With r2SCAN meta-GGA, we obtain for Ba2GeP2 [P21/c] a shear elastic modulus of 24 GPa and a modulus of elasticity of 61 GPa.